Relaxed structures from a DFT study of interstitial C near the interface of Al2O3 on 4H-SiC(0001)

They can include metastable forms and reference structures, such as a clean host or a free molecule. Learned potentials proposed many of the starting structures, and made any amorphous part.

A periodic cell (Al50C76H4O81Si75, charge +2), relaxed in r2SCAN:
286
Lattice="11.0974 0 0 -0.4268 11.0892 0 0.2194 0.2714 24.2736" pbc="T T T"
C 0.44 8.236 0.007
C 0.002 0.175 0.077
C 8.159 0.799 0.146
C 10.325 3.125 0.232
C 7.299 3.746 0.218
C 4.272 4.437 0.153
C 6.487 6.669 0.212
C 3.448 7.583 0.247
C 5.151 1.494 0.342
C 8.657 8.926 0.253
C 5.557 9.647 0.262
C 2.211 2.332 0.38
C 1.3 5.274 0.374
C 9.469 6.008 0.421
Si 4.749 6.196 0.736
Si 6.492 0.273 0.849
Si 8.606 2.532 0.793
Si 1.714 7.07 0.785
Si 6.889 8.406 0.817
Si 9.011 10.692 0.839
Si 0.454 1.873 0.855
Si 5.6 3.281 0.853
Si 7.736 5.46 0.895
Si 9.934 7.75 0.934
C 2.465 10.395 0.855
Si 2.642 4.078 0.995
Si 3.5 1.157 1.079
Si 10.713 4.769 1.055
Si 3.993 9.152 1.07
C 1.632 10.153 1.855
C 8.623 2.538 2.736
C 4.759 6.244 2.702
C 1.779 7.012 2.743
C 6.945 8.447 2.738
C 6.492 0.318 2.765
C 0.511 1.818 2.776
C 5.628 3.293 2.763
C 2.638 4.043 2.85
C 7.762 5.492 2.787
C 9.942 7.739 2.808
C 9.061 10.686 2.751
C 3.522 1.123 2.913
C 10.741 4.774 2.888
C 3.97 9.191 2.907
C 0.947 9.964 2.933
Si 9.885 1.326 3.415
Si 6.92 2.054 3.395
Si 9.02 4.254 3.445
Si 6.05 5.017 3.398
Si 3.078 5.771 3.417
Si 8.2 7.215 3.412
Si 5.26 7.931 3.431
Si 7.341 10.176 3.405
Si 1.818 0.754 3.549
Si 3.96 2.852 3.492
Si 0.927 3.551 3.473
Si 0.095 6.501 3.467
Si 2.337 8.59 3.544
Si 10.245 9.441 3.469
Si 4.396 10.938 3.497
C 9.896 1.319 5.312
C 6.908 2.052 5.3
C 0.937 3.529 5.347
C 9.034 4.264 5.329
C 6.049 5.018 5.299
C 3.07 5.766 5.316
C 0.092 6.495 5.343
C 8.202 7.228 5.306
C 5.222 7.954 5.322
C 10.328 9.458 5.325
C 7.342 10.179 5.301
C 1.791 0.588 5.374
C 3.933 2.812 5.36
C 2.224 8.701 5.374
C 4.358 10.928 5.36
Si 7.759 5.504 5.946
Si 6.5 0.329 5.957
Si 3.518 1.082 5.99
Si 0.488 1.819 5.987
Si 8.605 2.546 5.955
Si 5.648 3.297 5.959
Si 2.645 4.037 5.973
Si 10.742 4.762 5.967
Si 4.782 6.24 5.963
Si 1.788 6.962 5.996
Si 9.898 7.72 5.962
Si 6.923 8.455 5.957
Si 3.955 9.196 5.987
Si 0.932 9.937 5.984
Si 9.037 10.689 5.957
C 6.481 0.318 7.831
C 3.495 1.067 7.85
C 8.601 2.54 7.838
C 5.642 3.292 7.836
C 2.641 4.026 7.848
C 10.744 4.757 7.843
C 7.763 5.508 7.824
C 4.774 6.24 7.842
C 9.896 7.726 7.829
C 6.906 8.456 7.836
C 0.937 9.926 7.847
C 9.039 10.68 7.831
C 0.506 1.799 7.851
C 1.788 6.968 7.864
C 3.924 9.193 7.861
Si 8.172 0.811 8.474
Si 5.212 1.562 8.464
Si 2.218 2.299 8.482
Si 10.307 3.025 8.471
Si 7.341 3.799 8.487
Si 4.355 4.515 8.477
Si 1.352 5.24 8.495
Si 9.465 6.005 8.474
Si 6.487 6.727 8.486
Si 3.497 7.465 8.499
Si 0.5 8.196 8.491
Si 8.608 8.95 8.474
Si 5.634 9.685 8.501
Si 2.641 10.431 8.494
Si -0.348 11.155 8.477
C 5.2 1.567 10.327
C 10.294 3.002 10.344
C 9.477 6.016 10.341
C 8.598 8.952 10.344
C 8.146 0.797 10.361
C 2.22 2.296 10.377
C 7.343 3.811 10.397
C 4.349 4.505 10.365
C 1.346 5.22 10.39
C 6.486 6.72 10.365
C 3.48 7.461 10.39
C 0.504 8.182 10.378
C 5.613 9.678 10.401
C 2.632 10.436 10.385
C 10.752 11.134 10.353
Si 0.499 1.781 10.939
Si 8.578 2.517 10.925
Si 9.02 10.668 10.941
Si 6.433 0.318 11.014
Si 3.506 1.077 10.981
Si 5.64 3.283 10.956
Si 2.643 4.017 10.97
Si 10.707 4.74 10.976
Si 4.787 6.235 10.986
Si 1.771 6.934 10.994
Si 9.877 7.734 10.993
Si 6.896 8.438 11.028
Si 3.904 9.186 10.999
Si 0.93 9.9 10.995
Si 7.803 5.554 11.059
H 0.538 1.735 12.412
H 4.76 6.203 12.476
O 8.446 2.441 12.581
O 5.614 3.193 12.624
O 2.778 4.014 12.644
O 10.581 4.662 12.555
O 9.756 7.896 12.643
O 6.919 8.297 12.623
O 3.79 9.291 12.645
O 0.914 9.705 12.639
O 9.085 10.732 12.573
O 6.213 0.404 12.65
O 3.63 1.155 12.654
O 8.001 5.707 12.689
O 1.837 6.876 12.652
Al 4.268 10.862 13.522
Al 4.018 2.895 13.571
Al 8.105 7.413 13.582
Al 6.899 2.304 13.746
Al 9.345 4.075 13.671
Al 2.011 8.471 13.708
Al 10.148 9.418 13.727
Al 9.566 1.027 13.796
Al 2.551 5.407 13.943
O 10.332 2.602 14.15
O 10.467 11.095 14.465
O 7.961 1.002 14.635
O 5.091 1.879 14.638
O 7.716 3.731 14.591
O 8.679 8.893 14.639
O 3.927 4.37 14.734
O 2.877 7.071 14.74
O 2.709 10.095 14.658
O 0.466 8.726 14.789
O 2.027 1.633 14.923
Al 1.092 11.008 14.881
O 1.259 4.531 14.957
O 9.73 5.223 15.042
Al 0.711 2.777 15.072
O 5.136 10.443 15.17
O 7.584 6.806 15.253
Al 7.895 5.109 15.707
Al 6.671 11.162 15.806
Al 0.112 5.48 15.943
Al 3.821 9.571 16.103
Al 8.109 8.36 16.228
Al 4.685 1.315 16.257
Al 4.419 4.357 16.417
Al 2.845 7.123 16.492
O 10.942 2.356 16.639
O 0.972 6.857 16.624
Al 0.359 8.581 16.61
O 0.587 10.588 16.627
O 6.196 4.358 16.747
O 4.544 7.96 16.799
O 6.341 1.339 16.891
O 7.339 9.987 16.929
O 2.333 8.822 16.973
O 4.015 2.736 17.132
O 9.677 8.413 17.142
O 3.462 11.049 17.109
O 8.822 5.016 17.295
O 3.238 5.497 17.254
Al 0.214 0.878 17.496
Al 6.796 2.904 17.646
O 0.283 4.679 17.588
Al 9.97 3.543 17.704
O 7.276 7.445 17.738
Al 1.884 10.41 17.922
O 8.473 2.55 17.972
Al 5.603 7.742 18.194
O 1.799 1.07 18.338
Al 1.829 5.118 18.334
Al 8.595 6.416 18.331
O 9.663 11.228 18.538
Al 3.213 2.094 18.567
O 0.537 8.978 18.61
Al 7.058 10.278 18.703
Al 9.857 8.972 18.933
O 5.488 9.442 18.922
O 2.301 3.539 19.159
Al 9.07 1.45 19.319
O 10.474 2.713 19.268
O 6.122 3.38 19.329
O 5.361 6.365 19.442
O 9.752 7.178 19.419
O 7.266 0.79 19.517
O 4.51 1.136 19.487
O 1.664 6.362 19.612
O 8.207 9.342 19.643
O 2.508 10.046 19.556
O 8.081 5.421 19.725
Al 1.786 8.217 19.676
Al 4.214 10.418 19.691
Al 6.432 5.017 19.913
Al 0.887 2.922 20.066
Al 5.886 1.961 20.409
O 3.5 8.122 20.355
O 1.351 1.438 20.947
Al 9.291 6.168 20.882
Al 4.439 6.829 20.925
O 10.295 9.611 21.05
O 9.435 1.035 21.061
O 0.682 4.213 21.21
Al 11.031 0.303 21.364
Al 1.457 5.887 21.407
Al 8.435 9.174 21.43
O 4.325 2.536 21.548
O 1.417 8.301 21.47
O 4.354 10.363 21.505
O 3.397 5.513 21.596
O 8.213 7.362 21.671
O 7.105 2.261 21.82
O 6.392 5.087 21.763
O 10.804 6.59 21.766
O 5.65 7.802 21.838
Al 2.891 9.251 21.795
Al 2.841 1.421 21.949
O 9.152 4.584 21.999
O 7.127 10.275 22.026
Al 8.203 0.869 22.377
Al 10.946 8.305 22.358
Al 7.583 3.878 22.515
Al 6.832 6.74 22.544
Al 3.89 4.05 22.57
Al 5.543 9.505 22.57
O 1.934 10.756 22.568
Al 10.798 4.294 22.712
O 10.882 0.749 23.021
O 9.297 9.1 23.115
O 2.616 2.713 23.188
O 1.268 5.287 23.227
O 3.683 8.454 23.174
H 5.315 1.754 23.521
H 9.719 6.293 23.605
Si 1.149 10.281 24.039

A periodic cell (Al50C76H4O81Si75, charge +2), relaxed in r2SCAN:
286
Lattice="11.0974 0 0 -0.4268 11.0892 0 0.2194 0.2714 24.2736" pbc="T T T"
C 8.138 0.797 0.134
C 2.606 10.52 0.122
C 10.29 3.108 0.208
C 7.296 3.749 0.205
C 4.266 4.448 0.178
C 6.461 6.655 0.221
C 0.402 8.207 0.179
C 5.556 9.629 0.179
C 11.05 0.159 0.313
C 5.161 1.532 0.302
C 2.198 2.353 0.342
C 3.404 7.527 0.267
C 8.64 8.912 0.261
C 1.268 5.25 0.375
C 9.432 5.992 0.422
Si 0.845 9.976 0.373
Si 6.449 0.266 0.801
Si 0.433 1.901 0.835
Si 8.577 2.524 0.79
Si 5.595 3.282 0.838
Si 4.718 6.195 0.761
Si 1.683 7.028 0.849
Si 6.854 8.395 0.792
Si 3.479 1.097 0.94
Si 7.705 5.448 0.898
Si 3.889 9.215 0.876
Si 8.93 10.672 0.852
Si 2.621 4.069 0.988
Si 10.676 4.76 1.044
Si 9.875 7.708 0.976
C 1.106 10.395 2.297
C 6.438 0.293 2.726
C 0.452 1.844 2.747
C 8.582 2.507 2.727
C 5.601 3.278 2.747
C 4.71 6.224 2.71
C 6.872 8.432 2.72
C 3.519 1.108 2.802
C 2.6 4.011 2.84
C 7.699 5.448 2.786
C 1.722 6.917 2.772
C 9.806 7.643 2.84
C 3.842 9.21 2.774
C 8.997 10.65 2.764
C 10.683 4.741 2.879
C 0.73 9.472 3.076
Si 1.82 0.807 3.429
Si 9.843 1.296 3.411
Si 6.873 2.025 3.375
Si 3.933 2.822 3.443
Si 8.967 4.221 3.443
Si 5.997 4.993 3.399
Si 3.039 5.721 3.426
Si 8.091 7.158 3.421
Si 5.166 7.94 3.369
Si 7.264 10.159 3.393
Si 4.326 10.913 3.431
Si 0.882 3.546 3.467
Si 0.02 6.453 3.484
Si 2.293 8.502 3.533
Si 10.037 9.315 3.543
C 1.741 0.548 5.274
C 9.849 1.29 5.303
C 6.861 2.023 5.282
C 3.885 2.772 5.32
C 0.89 3.502 5.336
C 8.984 4.236 5.326
C 5.997 4.989 5.295
C 3.023 5.728 5.316
C 8.128 7.194 5.311
C 5.154 7.942 5.279
C 7.282 10.155 5.29
C 4.304 10.898 5.311
C 0.034 6.463 5.353
C 2.187 8.656 5.365
C 10.24 9.417 5.369
Si 6.438 0.303 5.936
Si 3.461 1.044 5.945
Si 8.556 2.517 5.947
Si 5.596 3.265 5.941
Si 7.702 5.471 5.949
Si 4.732 6.22 5.946
Si 6.855 8.431 5.943
Si 0.884 9.907 5.944
Si 0.452 1.781 5.953
Si 2.603 4 5.959
Si 10.693 4.728 5.969
Si 1.741 6.927 5.993
Si 9.829 7.672 5.98
Si 3.902 9.175 5.969
Si 8.967 10.671 5.966
C 6.43 0.293 7.814
C 3.447 1.039 7.816
C 0.468 1.769 7.824
C 8.556 2.514 7.828
C 5.596 3.265 7.82
C 2.601 3.997 7.835
C 10.702 4.728 7.841
C 7.718 5.481 7.823
C 4.733 6.22 7.828
C 9.845 7.696 7.835
C 6.855 8.432 7.823
C 3.879 9.172 7.843
C 0.893 9.903 7.815
C 8.985 10.659 7.831
C 1.744 6.939 7.855
Si 5.162 1.538 8.446
Si 8.121 0.79 8.469
Si 2.178 2.272 8.467
Si 10.268 2.995 8.458
Si 7.297 3.773 8.481
Si 4.314 4.492 8.464
Si 1.314 5.213 8.488
Si 9.421 5.974 8.476
Si 6.444 6.704 8.482
Si 3.454 7.443 8.484
Si 0.458 8.172 8.475
Si 8.558 8.927 8.47
Si 5.586 9.661 8.49
Si 2.597 10.41 8.473
Si 10.707 11.13 8.457
C 5.162 1.547 10.312
C 10.26 2.981 10.332
C 9.443 5.994 10.338
C 8.559 8.934 10.338
C 10.716 11.113 10.332
C 8.105 0.78 10.356
C 2.185 2.275 10.369
C 7.308 3.793 10.389
C 4.314 4.485 10.353
C 1.315 5.199 10.383
C 6.451 6.701 10.362
C 3.444 7.439 10.373
C 0.47 8.162 10.359
C 5.573 9.653 10.387
C 2.596 10.419 10.369
Si 0.463 1.758 10.925
Si 8.543 2.501 10.922
Si 5.607 3.263 10.947
Si 8.985 10.653 10.933
Si 6.393 0.294 11.002
Si 3.475 1.06 10.978
Si 2.612 3.997 10.97
Si 10.678 4.721 10.967
Si 4.75 6.215 10.974
Si 1.738 6.915 10.987
Si 9.845 7.717 10.982
Si 6.86 8.42 11.025
Si 3.865 9.162 10.982
Si 0.895 9.88 10.972
Si 7.771 5.537 11.061
H 0.494 1.71 12.398
O 10.573 4.658 12.548
H 4.718 6.186 12.464
O 6.174 0.351 12.632
O 8.433 2.445 12.579
O 5.595 3.187 12.614
O 2.76 4.006 12.646
O 1.82 6.867 12.645
O 9.743 7.893 12.631
O 6.898 8.29 12.621
O 3.743 9.255 12.632
O 0.884 9.685 12.614
O 9.074 10.736 12.563
O 3.618 1.144 12.651
O 7.987 5.706 12.687
Al 4.245 10.831 13.503
Al 3.996 2.891 13.585
Al 8.107 7.43 13.575
Al 9.353 4.098 13.685
Al 2.012 8.479 13.69
Al 10.174 9.432 13.707
Al 9.57 1.043 13.777
Al 6.898 2.352 13.765
Al 2.548 5.42 13.943
O 10.327 2.619 14.162
O 10.494 11.121 14.427
O 7.963 1.026 14.617
O 5.132 1.931 14.647
O 7.731 3.762 14.604
O 8.7 8.914 14.624
O 2.72 10.149 14.624
O 3.929 4.39 14.736
O 2.877 7.084 14.735
O 0.477 8.742 14.781
O 2.049 1.698 14.889
Al 1.11 11.072 14.876
O 1.261 4.556 14.973
Al 0.711 2.81 15.075
O 9.753 5.236 15.065
O 5.157 10.459 15.158
O 7.617 6.826 15.252
Al 7.925 5.137 15.729
Al 6.696 11.173 15.789
Al 0.131 5.498 15.982
Al 3.831 9.608 16.081
Al 8.158 8.384 16.223
Al 4.746 1.367 16.26
Al 4.441 4.394 16.418
Al 2.85 7.155 16.492
Al 0.388 8.611 16.598
O 0.606 10.672 16.623
O 10.971 2.381 16.66
O 0.984 6.882 16.651
O 6.23 4.388 16.754
O 4.541 7.991 16.811
O 6.404 1.371 16.912
O 2.322 8.875 16.876
O 7.399 10.019 16.907
O 4.052 2.772 17.134
O 9.72 8.463 17.148
O 3.488 11.111 17.067
O 8.857 5.029 17.326
O 3.256 5.529 17.273
Al 0.242 0.922 17.558
O 0.323 4.703 17.642
Al 6.872 2.951 17.666
O 7.311 7.446 17.722
Al 10.027 3.557 17.757
Al 1.926 10.437 17.875
O 8.537 2.581 18.08
Al 5.642 7.77 18.179
O 1.839 1.099 18.405
Al 1.864 5.174 18.395
Al 8.641 6.449 18.354
Al 3.273 2.126 18.57
O 0.583 9.07 18.636
O 9.691 11.221 18.589
Al 7.139 10.308 18.681
O 5.558 9.479 18.849
Al 9.899 9.04 18.953
O 2.37 3.561 19.206
O 10.597 2.644 19.288
O 6.191 3.445 19.338
Al 9.171 1.456 19.422
O 9.822 7.221 19.409
O 2.697 10.005 19.384
O 4.593 1.202 19.497
O 5.374 6.443 19.49
O 7.391 0.799 19.595
O 8.204 9.303 19.62
Al 4.327 10.483 19.612
O 1.685 6.433 19.675
O 8.136 5.495 19.773
Al 1.784 8.401 19.817
Al 6.478 5.095 19.923
Al 1.006 2.838 20.113
Al 5.97 2.033 20.424
O 3.383 8.097 20.58
Al 9.426 6.272 20.905
Al 4.448 6.871 21.013
O 10.224 9.634 20.992
O 1.521 1.373 21.078
O 0.695 4.178 21.2
O 9.692 1.105 21.288
Al 1.524 5.806 21.41
Al 8.508 9.17 21.405
O 4.585 10.284 21.359
O 1.389 9.1 21.528
Al 10.803 11.281 21.466
O 4.484 2.611 21.585
O 3.431 5.481 21.598
O 11.023 6.821 21.721
O 8.287 7.382 21.718
O 7.244 2.329 21.786
O 6.433 5.13 21.777
O 5.724 7.857 21.852
Al 3.083 9.332 21.947
Al 3.075 1.499 22.04
O 9.244 4.695 22.015
O 7.281 10.346 21.989
Al 8.266 0.925 22.384
Al 7.66 3.951 22.506
Al -0.03 8.496 22.462
Al 5.761 9.582 22.473
Al 3.982 4.095 22.601
Al 6.881 6.768 22.56
Al 10.839 4.237 22.719
O 2.935 11.026 22.91
O 3.515 8.092 23.123
O 9.339 9.146 23.131
O 2.643 2.826 23.151
O 1.229 5.268 23.225
O 0.197 11.116 23.186
H 5.382 1.797 23.481
H 9.697 6.301 23.607

A periodic cell (Al50C76H4O81Si75, charge +2), relaxed in HSE06:
286
Lattice="11.0974 0 0 -0.4268 11.0892 0 0.2194 0.2714 24.2736" pbc="T T T"
C 0.44 8.241 0.017
C 0 0.18 0.081
C 8.159 0.803 0.153
C 10.323 3.133 0.236
C 7.298 3.75 0.226
C 4.272 4.44 0.162
C 6.487 6.672 0.221
C 3.447 7.586 0.252
C 8.658 8.927 0.253
C 5.558 9.649 0.268
C 5.15 1.499 0.352
C 2.213 2.336 0.376
C 1.298 5.277 0.368
C 9.47 6.013 0.429
Si 4.748 6.2 0.745
Si 8.607 2.537 0.799
Si 1.714 7.071 0.794
Si 6.892 8.409 0.825
Si 9.011 10.694 0.844
Si 6.491 0.277 0.856
Si 0.454 1.879 0.856
Si 5.6 3.284 0.863
Si 7.736 5.463 0.903
Si 9.935 7.755 0.941
C 2.464 10.399 0.869
Si 2.639 4.081 0.998
Si 3.498 1.161 1.087
Si 10.714 4.773 1.061
Si 3.993 9.154 1.077
C 1.647 10.161 1.882
C 8.624 2.542 2.739
C 4.759 6.248 2.706
C 1.779 7.014 2.746
C 6.946 8.451 2.743
C 6.492 0.321 2.769
C 0.511 1.823 2.777
C 5.629 3.297 2.769
C 7.762 5.495 2.792
C 9.942 7.742 2.814
C 9.06 10.69 2.754
C 3.523 1.128 2.92
C 2.638 4.046 2.853
C 10.742 4.778 2.893
C 3.972 9.195 2.913
C 0.94 9.966 2.936
Si 9.886 1.33 3.416
Si 6.921 2.058 3.397
Si 9.021 4.257 3.447
Si 6.05 5.021 3.402
Si 3.078 5.774 3.419
Si 8.201 7.219 3.414
Si 5.262 7.934 3.434
Si 7.341 10.18 3.406
Si 3.96 2.858 3.495
Si 0.927 3.556 3.475
Si 0.095 6.505 3.47
Si 2.343 8.588 3.548
Si 10.24 9.444 3.474
Si 4.396 10.943 3.5
Si 1.819 0.765 3.552
C 9.897 1.324 5.311
C 6.909 2.057 5.299
C 0.938 3.533 5.348
C 9.035 4.268 5.329
C 6.05 5.023 5.3
C 3.07 5.771 5.316
C 0.093 6.5 5.344
C 8.202 7.233 5.306
C 5.222 7.958 5.322
C 10.328 9.462 5.327
C 7.343 10.184 5.301
C 1.791 0.592 5.374
C 3.933 2.817 5.361
C 2.225 8.705 5.375
C 4.359 10.933 5.361
Si 7.76 5.509 5.944
Si 6.5 0.334 5.955
Si 3.518 1.087 5.988
Si 0.489 1.823 5.986
Si 8.605 2.55 5.953
Si 5.649 3.302 5.957
Si 2.645 4.042 5.972
Si 10.743 4.766 5.965
Si 4.783 6.244 5.962
Si 1.789 6.967 5.996
Si 9.899 7.724 5.96
Si 6.923 8.46 5.955
Si 3.955 9.201 5.986
Si 0.932 9.941 5.981
Si 9.036 10.694 5.956
C 6.481 0.323 7.827
C 3.496 1.072 7.847
C 0.507 1.803 7.849
C 8.601 2.544 7.833
C 5.643 3.297 7.833
C 2.642 4.032 7.846
C 10.745 4.762 7.84
C 7.764 5.513 7.819
C 4.774 6.245 7.838
C 9.897 7.731 7.825
C 6.906 8.462 7.83
C 0.938 9.93 7.843
C 9.039 10.685 7.827
C 1.789 6.972 7.862
C 3.924 9.198 7.857
Si 8.173 0.816 8.469
Si 5.212 1.567 8.458
Si 2.22 2.305 8.478
Si 10.308 3.03 8.464
Si 7.342 3.804 8.483
Si 4.356 4.52 8.472
Si 1.352 5.246 8.494
Si 9.466 6.01 8.468
Si 6.488 6.733 8.478
Si 3.497 7.471 8.494
Si 0.501 8.201 8.486
Si 8.608 8.955 8.467
Si 5.634 9.69 8.496
Si 2.642 10.437 8.489
Si -0.346 11.159 8.471
C 5.201 1.573 10.319
C 10.294 3.005 10.332
C 9.478 6.021 10.333
C 8.598 8.958 10.335
C 10.754 11.138 10.345
C 8.146 0.802 10.354
C 2.221 2.302 10.371
C 7.346 3.818 10.39
C 4.352 4.511 10.357
C 1.345 5.225 10.389
C 6.487 6.727 10.351
C 3.481 7.468 10.382
C 0.504 8.187 10.37
C 5.614 9.684 10.392
C 2.632 10.444 10.379
Si 0.499 1.786 10.926
Si 8.58 2.522 10.917
Si 5.644 3.288 10.944
Si 9.023 10.673 10.929
Si 6.432 0.324 11.005
Si 3.509 1.085 10.974
Si 2.647 4.023 10.963
Si 10.701 4.742 10.967
Si 7.802 5.565 11.05
Si 4.789 6.242 10.971
Si 1.773 6.941 10.988
Si 9.876 7.74 10.983
Si 6.897 8.442 11.015
Si 3.906 9.195 10.99
Si 0.931 9.902 10.989
H 0.533 1.741 12.398
O 10.561 4.65 12.543
H 4.767 6.211 12.46
O 6.211 0.412 12.64
O 3.636 1.168 12.645
O 8.452 2.44 12.572
O 5.625 3.195 12.611
O 2.794 4.022 12.635
O 1.841 6.886 12.643
O 9.754 7.902 12.631
O 6.918 8.304 12.608
O 3.795 9.306 12.632
O 0.915 9.702 12.63
O 9.089 10.732 12.559
O 7.986 5.73 12.672
Al 4.265 10.872 13.511
Al 4.041 2.905 13.554
Al 8.098 7.413 13.566
Al 6.903 2.298 13.735
Al 9.358 4.039 13.671
Al 2.011 8.47 13.699
Al 10.14 9.412 13.716
Al 9.563 1.009 13.791
Al 2.554 5.392 13.947
O 10.339 2.575 14.145
O 10.45 11.074 14.465
O 7.956 0.995 14.625
O 5.095 1.885 14.629
O 7.724 3.726 14.577
O 8.674 8.883 14.629
O 2.708 10.079 14.65
O 3.928 4.361 14.732
O 2.873 7.057 14.733
O 0.471 8.746 14.785
O 2.003 1.589 14.936
Al 1.073 10.967 14.885
O 1.264 4.504 14.953
O 9.745 5.183 15.046
Al 0.711 2.748 15.077
O 7.606 6.794 15.246
O 5.12 10.463 15.173
Al 7.925 5.1 15.693
Al 6.667 11.163 15.804
Al 0.123 5.452 15.945
Al 3.808 9.569 16.097
Al 4.687 1.301 16.244
Al 8.113 8.351 16.22
Al 4.417 4.337 16.416
Al 2.837 7.114 16.484
O 10.937 2.35 16.645
O 0.965 6.847 16.603
Al 0.36 8.573 16.607
O 0.573 10.575 16.638
O 6.189 4.339 16.748
O 4.531 7.963 16.803
O 6.342 1.338 16.888
O 7.333 9.982 16.922
O 2.319 8.813 16.961
O 4.01 2.717 17.129
O 9.677 8.405 17.137
O 3.454 11.043 17.104
O 3.234 5.487 17.248
O 8.827 5.014 17.294
Al 0.211 0.873 17.503
O 0.292 4.67 17.594
Al 6.794 2.9 17.652
Al 9.973 3.537 17.711
O 7.271 7.443 17.73
Al 1.881 10.4 17.916
O 8.472 2.556 17.987
Al 5.6 7.744 18.192
O 1.795 1.054 18.346
Al 1.837 5.104 18.342
Al 8.582 6.408 18.329
O 9.652 11.232 18.533
Al 3.213 2.073 18.564
O 0.532 8.961 18.618
Al 7.065 10.275 18.7
Al 9.852 8.951 18.921
O 5.494 9.439 18.926
O 2.301 3.522 19.162
Al 9.071 1.446 19.323
O 10.479 2.707 19.273
O 6.119 3.378 19.336
O 5.36 6.368 19.449
O 9.74 7.169 19.415
O 7.269 0.787 19.517
O 4.509 1.123 19.497
O 2.515 10.023 19.539
O 1.674 6.355 19.617
O 8.217 9.344 19.645
O 8.072 5.422 19.727
Al 1.787 8.215 19.688
Al 4.214 10.402 19.7
Al 6.426 5.016 19.919
Al 0.888 2.917 20.076
Al 5.886 1.957 20.41
O 3.497 8.117 20.377
Al 9.282 6.173 20.883
Al 4.44 6.824 20.935
O 1.349 1.436 20.963
O 9.436 1.032 21.068
O 10.295 9.612 21.077
O 0.682 4.21 21.221
Al 11.028 0.302 21.382
Al 1.458 5.882 21.41
Al 8.443 9.178 21.436
O 1.416 8.298 21.48
O 4.351 10.347 21.512
O 4.32 2.527 21.559
O 3.399 5.506 21.604
O 8.21 7.367 21.672
O 7.105 2.262 21.821
O 6.389 5.089 21.768
O 10.801 6.587 21.765
Al 2.895 9.235 21.817
O 5.646 7.796 21.854
Al 2.838 1.423 21.962
O 9.144 4.594 22.004
O 7.131 10.275 22.032
Al 8.202 0.87 22.382
Al 10.945 8.302 22.369
Al 7.581 3.88 22.52
Al 3.896 4.045 22.578
Al 6.835 6.74 22.551
Al 5.55 9.502 22.576
O 1.94 10.756 22.583
Al 10.79 4.32 22.718
O 10.881 0.743 23.037
O 9.288 9.088 23.133
O 2.626 2.711 23.206
O 1.261 5.301 23.238
O 3.681 8.445 23.197
H 5.314 1.762 23.532
H 9.717 6.299 23.611
Si 1.152 10.286 24.048
